DFT results

With r²SCAN+SOC, we obtain for NNb (Pm3̄m) a calculated energy gap of 0.00 eV. In the lab, NNb (phase not stated) shows a band gap of 0 eV (a metal, no gap).
With PBEsol, we obtain for Ba₃Bi₂Ca₂O₂ (P4̄m2) a hole conductivity effective mass (directional harmonic mean) of 0.156 mₑ.
Calculations on Al₂InP₃ (P6₃22) (-3.6% biaxial strain in (101̄0), no Poisson relaxation) with PET-OMAD-S (machine-learned potential) (remark: without LO-TO splitting) yield a maximum zone-center phonon frequency (no LO-TO splitting) of 401 1/cm.
Calculations on C₂Cr₂Sr (I4/mmm) with MACE-MPA-0 (machine-learned potential) (remark: without LO-TO splitting) yield a maximum zone-center phonon frequency (no LO-TO splitting) of 506 1/cm.
Calculations on HfPdPtRh (Pmmm) with PBEsol+DMFT yield a long-time d-shell moment in the paramagnet (maximum over sites) of 0.127 μ_B, a max. d-shell μ_inst of 1.203 μ_B and a QP mass enhancement of 1.085.
With HSE06, we obtain for TaGa (Cmcm) a lowest zone-center optical phonon frequency (negative if imaginary) of 74.62 1/cm.
Calculations on FeIr₃ (P4/mmm) (+3.6% biaxial strain in (110), no Poisson relaxation) with AM05 yield a net magnetization of 0.00 μ_B/atom.
Calculations on LiTa₂ (P2₁/m) (at p = 10 GPa) with r2SCAN yield a lowest zone-center optical phonon frequency (negative if imaginary) of 59.53 1/cm.
Calculations on CdMgSeTe (R3m) (at p = 4 GPa) with r²SCANh yield a calculated min. direct gap of 2.165 eV.
With r2SCAN, we obtain for HfP₃Y₂ (P3̄m1) a density of electronic states g(E) within roughly 0.2 eV on either side of the Fermi level of 0.241 states/eV per atom, a ħω_p (directional average) of 4.076 eV, a basal-plane Drude plasma energy ħω_p of 4.500 eV, an intraband plasma energy for polarisation parallel to the c axis of 3.059 eV, a ρ0λ averaged over transport directions of 23.23 10⁻¹⁶ Ω m² and an in-plane ρλ product of 19.08 10⁻¹⁶ Ω m².
Calculations on Mg2HgZn2Se5 (I-4m2) with PET-MAD-S 1.6+D3(BJ) (machine-learned potential) (remark: without LO-TO splitting) yield a maximum zone-center phonon frequency (no LO-TO splitting) of 340 1/cm.
With r2SCAN, we obtain for scheelite LuNbO₄ (I4₁/a) a lowest zone-center optical phonon frequency (negative if imaginary) of 106.0 1/cm, a mean clamped-ion dielectric constant of 4.590, a direction-averaged n(0) of 2.143 and a birefringence n∥ − n⊥ relative to the optic axis of -0.078.
With MGGAC, we obtain for Ba₃MoSe₆ (C2/m) a density of electronic states g(E) within roughly 0.2 eV on either side of the Fermi level of 0.294 states/eV per atom.
Calculations on LaBiAl2O6 (I4mm) with PBEsol+D3(BJ) yield an electron band mass of 0.33 mₑ.
Calculations on CuNbNi₂ (P4/mmm) with HSE06 (remark: without LO-TO splitting) yield a maximum zone-center phonon frequency (no LO-TO splitting) of 229 1/cm.
With PET-OMAD-S (machine-learned potential), we obtain for Hg₂Se₃TeZn₂ (Cm) a formation energy of -0.37 eV/atom.
With TASK, we obtain for AuCsMgSe₂ (Cmme) (at the lattice parameters of CsMgAuTe₂) a calculated min. direct gap of 3.807 eV.
Calculations on 1T-HfSe2 (P-3m1) (-3.6% biaxial strain in the (0001) plane) with r²SCAN+D3(BJ) yield a lowest zone-center optical phonon frequency (negative if imaginary) of 103.1 1/cm, an average κL at room temperature of 11.57 W/m-K, a lattice thermal conductivity perpendicular to the c axis at room temperature of 16.42 W/m-K and a lattice thermal conductivity (κxx + κyy + κzz)/3 at room temperature with one isotope per element of 11.75 W/m-K.
With HSE06, we obtain for Au₄InPd (P1̄) a volume per atom of 17.6 Å³ per atom.
Calculations on Cd2Zn4S5Se (R3m) with PET-MAD-S 1.6 (machine-learned potential) yield a second-order elastic constant C44 of 20.72 GPa, a VRH Poisson's ratio of 0.332, an aggregate compressional wave velocity VP of 4.657 km/s, a transverse sound velocity vt of the polycrystalline aggregate of 2.336 km/s and a Debye temperature from elastic constants of 278.6 K.
With MACE-MPA-0 (machine-learned potential), we obtain for Ag₂CuSbTe₄ (Cmmm) (remark: doubtful: the cell and its end members may not have kept one structure) an Ag₃SbTe₄–Cu₃SbTe₄ mixing energy (C2/m endmembers as reference) of 2.303 meV/atom.
Calculations on PtY (P6₃/mmc) with r2SCAN yield a density of electronic states g(E) within roughly 0.2 eV on either side of the Fermi level of 0.386 states/eV per atom and an avg. Fermi velocity vF of 7.030 10⁵ m/s.
Calculations on MoN₄TaW₂ (Pmm2) with PET-MAD-S 1.6 (machine-learned potential) yield a volume per atom of 10.3 Å³ per atom.
With HSE06, we obtain for ordered Cs₀.₅Rb₁.₅Te (P4̄m2) a formation energy of -1.12 eV/atom.
With optB88-vdW, we obtain for LuSbO4 (C2/m) (remark: doubtful: it includes the strain energy of another functional's geometry) a formation energy of -2.49 eV/atom.
Calculations on B₄Ta₂Ti (Immm) with PBEsol yield a formation energy of -0.97 eV/atom.
Calculations on Ba₂LaO₆Ta (C2/m) (-2% (001) biaxial strain) with PBEsol yield a calculated min. direct gap of 3.714 eV.
Calculations on BaPtInSn2 (Imm2) with HSE06 yield a calculated energy gap of 0.00 eV.
With HSE06, we obtain for C₂N₂Nb₃Ta (P3m1) a formation energy of -0.77 eV/atom.
With PBEsol, we obtain for Al₂Co₃Nb (P4/mmm) a formation energy of -0.46 eV/atom.
Calculations on CsPRb₂ (Fm3̄m) (at the lattice parameters of CsRb₂As) with HSE12s yield a calculated energy gap of 1.23 eV.
Calculations on AsC₂GaMo₄ (P6̄m2) with PBEsol yield a formation energy of -0.17 eV/atom.